Compound, System, Theory, Remark, Result
"Cl–Cu pair (neutral atoms, isolated)", "lowest electronic state obtained, classical binary collision, repulsive part of the potential only, energy in the centre-of-mass frame", scalar-relativistic Hartree-Fock, not checked against measurements, momentum-transport cross section for collisions at 100 eV 3.02 Å²; momentum-transport cross section for collisions at 300 eV 1.80 Å²; momentum-transport cross section for collisions at 1000 eV 0.963 Å²; momentum-transport cross section for collisions at 3000 eV 0.459 Å²
"P–Cu pair (neutral atoms, isolated)", "lowest electronic state obtained, classical binary collision, repulsive part of the potential only, energy in the centre-of-mass frame", scalar-relativistic MP2, not checked against measurements, momentum-transport cross section for collisions at 100 eV 2.90 Å²; momentum-transport cross section for collisions at 300 eV 1.76 Å²; momentum-transport cross section for collisions at 1000 eV 0.912 Å²; momentum-transport cross section for collisions at 3000 eV 0.426 Å²
"Ca–Se pair (neutral atoms, isolated)", "lowest electronic state obtained, classical binary collision, repulsive part of the potential only, energy in the centre-of-mass frame", scalar-relativistic PBE0, not checked against measurements, momentum-transport cross section for collisions at 100 eV 4.04 Å²; momentum-transport cross section for collisions at 300 eV 2.38 Å²; momentum-transport cross section for collisions at 1000 eV 1.15 Å²; momentum-transport cross section for collisions at 3000 eV 0.567 Å²
"Li–Pt pair (neutral atoms, isolated)", "lowest electronic state obtained, classical binary collision, repulsive part of the potential only, energy in the centre-of-mass frame", scalar-relativistic PBE0, not checked against measurements, momentum-transport cross section for collisions at 100 eV 2.08 Å²; momentum-transport cross section for collisions at 300 eV 1.16 Å²; momentum-transport cross section for collisions at 1000 eV 0.533 Å²; momentum-transport cross section for collisions at 3000 eV 0.227 Å²
"Mn–Pb pair (neutral atoms, isolated)", "lowest electronic state obtained, classical binary collision, repulsive part of the potential only, energy in the centre-of-mass frame", scalar-relativistic Hartree-Fock, not checked against measurements, momentum-transport cross section for collisions at 100 eV 5.08 Å²; momentum-transport cross section for collisions at 300 eV 3.09 Å²; momentum-transport cross section for collisions at 1000 eV 1.66 Å²; momentum-transport cross section for collisions at 3000 eV 0.908 Å²
"Li–Be pair (neutral atoms, isolated)", "lowest electronic state obtained, classical binary collision, repulsive part of the potential only, energy in the centre-of-mass frame", scalar-relativistic ωB97M-V, not checked against measurements, momentum-transport cross section for collisions at 100 eV 0.693 Å²; momentum-transport cross section for collisions at 300 eV 0.269 Å²; momentum-transport cross section for collisions at 1000 eV 0.0690 Å²
"Ga–Zr pair (neutral atoms, isolated)", "lowest electronic state obtained, classical binary collision, repulsive part of the potential only, energy in the centre-of-mass frame", scalar-relativistic Hartree-Fock, not checked against measurements, momentum-transport cross section for collisions at 100 eV 4.37 Å²; momentum-transport cross section for collisions at 300 eV 2.63 Å²; momentum-transport cross section for collisions at 1000 eV 1.42 Å²; momentum-transport cross section for collisions at 3000 eV 0.761 Å²
neutral Zn atom interacting with a second neutral Zn atom in vacuum, "lowest electronic state obtained, classical binary collision, repulsive part of the potential only, energy in the centre-of-mass frame", scalar-relativistic MP2, not checked against measurements, momentum-transport cross section for collisions at 100 eV 3.63 Å²
"Na–Ta pair (neutral atoms, isolated)", "lowest electronic state obtained, classical binary collision, repulsive part of the potential only, energy in the centre-of-mass frame", scalar-relativistic CCSD(T), "not checked against measurements; less sure, as one determinant describes the pair poorly", momentum-transport cross section for collisions at 100 eV 3.59 Å²; momentum-transport cross section for collisions at 300 eV 2.08 Å²; momentum-transport cross section for collisions at 1000 eV 1.08 Å²; momentum-transport cross section for collisions at 3000 eV 0.540 Å²
an isolated pair of neutral H and Os atoms, "lowest electronic state found, classical scattering by the repulsive part of the potential, by centre-of-mass energy", scalar-relativistic PBE0, not checked against measurements, momentum-transport cross section for collisions at 100 eV 1.18 Å²; momentum-transport cross section for collisions at 300 eV 0.589 Å²; momentum-transport cross section for collisions at 1000 eV 0.229 Å²; momentum-transport cross section for collisions at 3000 eV 0.0847 Å²
"Tc–Sn pair (neutral atoms, isolated)", "lowest electronic state obtained, classical binary collision, repulsive part of the potential only, energy in the centre-of-mass frame", scalar-relativistic Hartree-Fock, not checked against measurements, momentum-transport cross section for collisions at 100 eV 5.49 Å²; momentum-transport cross section for collisions at 300 eV 3.40 Å²; momentum-transport cross section for collisions at 1000 eV 1.88 Å²; momentum-transport cross section for collisions at 3000 eV 1.03 Å²
an isolated pair of neutral Pd and Ba atoms, "lowest electronic state found, classical scattering by the repulsive part of the potential, by centre-of-mass energy", scalar-relativistic MP2, not checked against measurements, momentum-transport cross section for collisions at 100 eV 5.23 Å²; momentum-transport cross section for collisions at 300 eV 3.51 Å²
an isolated pair of neutral Li and Ag atoms, "lowest electronic state found, classical scattering by the repulsive part of the potential, by centre-of-mass energy", scalar-relativistic MP2, not checked against measurements, momentum-transport cross section for collisions at 100 eV 2.02 Å²; momentum-transport cross section for collisions at 300 eV 1.05 Å²; momentum-transport cross section for collisions at 1000 eV 0.455 Å²; momentum-transport cross section for collisions at 3000 eV 0.182 Å²
"Cu–W pair (neutral atoms, isolated)", "lowest electronic state obtained, classical binary collision, repulsive part of the potential only, energy in the centre-of-mass frame", scalar-relativistic MP2, "not checked against measurements; less sure, as one determinant describes the pair poorly", momentum-transport cross section for collisions at 100 eV 4.12 Å²; momentum-transport cross section for collisions at 300 eV 2.70 Å²
"Fe–Os pair (neutral atoms, isolated)", "lowest electronic state obtained, classical binary collision, repulsive part of the potential only, energy in the centre-of-mass frame", scalar-relativistic ωB97M-V, not checked against measurements, momentum-transport cross section for collisions at 100 eV 3.93 Å²; momentum-transport cross section for collisions at 300 eV 2.63 Å²; momentum-transport cross section for collisions at 1000 eV 1.55 Å²; momentum-transport cross section for collisions at 3000 eV 0.869 Å²
"Li–Cr pair (neutral atoms, isolated)", "lowest electronic state obtained, classical binary collision, repulsive part of the potential only, energy in the centre-of-mass frame", scalar-relativistic ωB97M-V, not checked against measurements, momentum-transport cross section for collisions at 100 eV 1.53 Å²; momentum-transport cross section for collisions at 300 eV 0.741 Å²; momentum-transport cross section for collisions at 1000 eV 0.297 Å²; momentum-transport cross section for collisions at 3000 eV 0.109 Å²
"N–O pair (neutral atoms, isolated)", "lowest electronic state obtained, classical binary collision, repulsive part of the potential only, energy in the centre-of-mass frame", scalar-relativistic LDA, not checked against measurements, momentum-transport cross section for collisions at 100 eV 1.12 Å²; momentum-transport cross section for collisions at 300 eV 0.651 Å²; momentum-transport cross section for collisions at 1000 eV 0.262 Å²; momentum-transport cross section for collisions at 3000 eV 0.0881 Å²
an isolated pair of neutral B and As atoms, "lowest electronic state found, classical scattering by the repulsive part of the potential, by centre-of-mass energy", scalar-relativistic LDA, not checked against measurements, momentum-transport cross section for collisions at 100 eV 2.08 Å²; momentum-transport cross section for collisions at 300 eV 1.12 Å²; momentum-transport cross section for collisions at 1000 eV 0.514 Å²; momentum-transport cross section for collisions at 3000 eV 0.206 Å²
"Mg–Ti pair (neutral atoms, isolated)", "lowest electronic state obtained, classical binary collision, repulsive part of the potential only, energy in the centre-of-mass frame", scalar-relativistic r2SCAN, not checked against measurements, momentum-transport cross section for collisions at 100 eV 3.09 Å²; momentum-transport cross section for collisions at 300 eV 1.63 Å²; momentum-transport cross section for collisions at 1000 eV 0.725 Å²; momentum-transport cross section for collisions at 3000 eV 0.321 Å²
"O–K pair (neutral atoms, isolated)", "lowest electronic state obtained, classical binary collision, repulsive part of the potential only, energy in the centre-of-mass frame", scalar-relativistic MP2, not checked against measurements, momentum-transport cross section for collisions at 100 eV 2.08 Å²; momentum-transport cross section for collisions at 300 eV 1.22 Å²; momentum-transport cross section for collisions at 1000 eV 0.547 Å²; momentum-transport cross section for collisions at 3000 eV 0.216 Å²
"O–Ir pair (neutral atoms, isolated)", "lowest electronic state obtained, classical binary collision, repulsive part of the potential only, energy in the centre-of-mass frame", scalar-relativistic r2SCAN, not checked against measurements, momentum-transport cross section for collisions at 100 eV 2.76 Å²; momentum-transport cross section for collisions at 300 eV 1.75 Å²; momentum-transport cross section for collisions at 1000 eV 0.942 Å²; momentum-transport cross section for collisions at 3000 eV 0.460 Å²
"Tc–Rh pair (neutral atoms, isolated)", "lowest electronic state obtained, classical binary collision, repulsive part of the potential only, energy in the centre-of-mass frame", scalar-relativistic CCSD(T), not checked against measurements, momentum-transport cross section for collisions at 100 eV 4.46 Å²
"Sc–Tl pair (neutral atoms, isolated)", "lowest electronic state obtained, classical binary collision, repulsive part of the potential only, energy in the centre-of-mass frame", scalar-relativistic ωB97M-V, not checked against measurements, momentum-transport cross section for collisions at 100 eV 4.86 Å²; momentum-transport cross section for collisions at 300 eV 2.95 Å²; momentum-transport cross section for collisions at 1000 eV 1.60 Å²; momentum-transport cross section for collisions at 3000 eV 0.847 Å²
"S–Ag pair (neutral atoms, isolated)", "lowest electronic state obtained, classical binary collision, repulsive part of the potential only, energy in the centre-of-mass frame", scalar-relativistic CCSD(T), not checked against measurements, momentum-transport cross section for collisions at 100 eV 3.74 Å²; momentum-transport cross section for collisions at 300 eV 2.35 Å²; momentum-transport cross section for collisions at 1000 eV 1.25 Å²; momentum-transport cross section for collisions at 3000 eV 0.605 Å²
neutral La atom interacting with a second neutral La atom in vacuum, "lowest electronic state obtained, classical binary collision, repulsive part of the potential only, energy in the centre-of-mass frame", scalar-relativistic CCSD(T), "not checked against measurements; less sure, as one determinant describes the pair poorly", momentum-transport cross section for collisions at 100 eV 6.62 Å²; momentum-transport cross section for collisions at 300 eV 4.09 Å²
"Fe–Ag pair (neutral atoms, isolated)", "lowest electronic state obtained, classical binary collision, repulsive part of the potential only, energy in the centre-of-mass frame", scalar-relativistic r2SCAN, not checked against measurements, momentum-transport cross section for collisions at 100 eV 4.08 Å²; momentum-transport cross section for collisions at 300 eV 2.52 Å²; momentum-transport cross section for collisions at 1000 eV 1.39 Å²; momentum-transport cross section for collisions at 3000 eV 0.755 Å²
"Br–Pd pair (neutral atoms, isolated)", "lowest electronic state obtained, classical binary collision, repulsive part of the potential only, energy in the centre-of-mass frame", scalar-relativistic ωB97M-V, not checked against measurements, momentum-transport cross section for collisions at 100 eV 4.53 Å²; momentum-transport cross section for collisions at 300 eV 2.96 Å²; momentum-transport cross section for collisions at 1000 eV 1.65 Å²; momentum-transport cross section for collisions at 3000 eV 0.863 Å²
an isolated pair of neutral P and Ta atoms, "lowest electronic state found, classical scattering by the repulsive part of the potential, by centre-of-mass energy", scalar-relativistic Hartree-Fock, not checked against measurements, momentum-transport cross section for collisions at 100 eV 4.06 Å²; momentum-transport cross section for collisions at 300 eV 2.49 Å²; momentum-transport cross section for collisions at 1000 eV 1.28 Å²; momentum-transport cross section for collisions at 3000 eV 0.656 Å²
"Kr–Rh pair (neutral atoms, isolated)", "lowest electronic state obtained, classical binary collision, repulsive part of the potential only, energy in the centre-of-mass frame", scalar-relativistic MP2, "not checked against measurements; less sure, as one determinant describes the pair poorly", momentum-transport cross section for collisions at 100 eV 4.60 Å²; momentum-transport cross section for collisions at 300 eV 2.99 Å²; momentum-transport cross section for collisions at 1000 eV 1.67 Å²; momentum-transport cross section for collisions at 3000 eV 0.868 Å²
an isolated pair of neutral He and Co atoms, "lowest electronic state found, classical scattering by the repulsive part of the potential, by centre-of-mass energy", scalar-relativistic r2SCAN, not checked against measurements, momentum-transport cross section for collisions at 100 eV 1.12 Å²; momentum-transport cross section for collisions at 300 eV 0.550 Å²; momentum-transport cross section for collisions at 1000 eV 0.221 Å²; momentum-transport cross section for collisions at 3000 eV 0.0777 Å²
"Ar–Ru pair (neutral atoms, isolated)", "lowest electronic state obtained, classical binary collision, repulsive part of the potential only, energy in the centre-of-mass frame", scalar-relativistic Hartree-Fock, not checked against measurements, momentum-transport cross section for collisions at 100 eV 4.00 Å²; momentum-transport cross section for collisions at 300 eV 2.42 Å²; momentum-transport cross section for collisions at 1000 eV 1.28 Å²; momentum-transport cross section for collisions at 3000 eV 0.621 Å²
"H–Xe pair (neutral atoms, isolated)", "lowest electronic state obtained, classical binary collision, repulsive part of the potential only, energy in the centre-of-mass frame", scalar-relativistic MP2, not checked against measurements, momentum-transport cross section for collisions at 100 eV 1.33 Å²; momentum-transport cross section for collisions at 300 eV 0.596 Å²; momentum-transport cross section for collisions at 1000 eV 0.216 Å²; momentum-transport cross section for collisions at 3000 eV 0.0698 Å²